LaPdGe2, (001) film, about 9 Å thick, with Lu for the outermost La / PBEsol / work function 4.34 eV
Zr₂Ru₃PdSi₃ (Amm2), (010) facet, 5.4 Å thick / PET-OMAD-S (machine-learned potential) / surface energy 2.52 J/m²
YScIn2N4 (P2/m), neutral N vacancy (next to 3 In, 2 Sc and 1 Y), 32-atom cell, from the pure elements / r2SCAN / formation energy 2.95 eV
dinickel silicide (Ni₂Si) (Pmmn), (010) facet, 5.6 Å thick / PBEsol / surface energy 2.18 J/m²
MgZn₂Se₂Te (Cmc2₁) / HSE06@PBE / theoretical band gap 1.94 eV
In₃AsS₂ (Immm), (100) facet, 7.9 Å thick / TASK (remark: doubtful) / work function 4.43 eV
Zn₂Ga₃Al₃ (Immm), (010) facet, 9.9 Å thick / r2SCAN / surface energy 0.79 J/m²
Pd₈ZnIn₂ (C2/m), (110) facet, 11.7 Å thick / TM / density of states within about 0.2 eV of the Fermi level 0.449 states/eV per atom
Ga₅AlAsSb₅ (Pm), B_Ga (site 5 of 5), 1 of 20 replaced / LDA (remark: doubtful: it includes the strain energy of another functional's geometry) / substitution energy 2.13 eV
V₄SiSb₂ (I4/mcm), (101) facet, 4.2 Å thick / r2SCAN / mean distance to the nearest neighbour 2.433 Å / distance between the film's outermost nuclei 3.587 Å / shortest distance between two atoms 2.165 Å
MnPbTeO₆ (P312), (11-20) facet, 10.2 Å thick / HISS (remark: not the ground state) / electron affinity 4.98 eV
Zn₄Ge₄SiAs₇ (C2), dopants far apart / r2SCAN / theoretical widest gap near the Fermi level 0.507 eV / theoretical gap between filled and empty levels 0.000 eV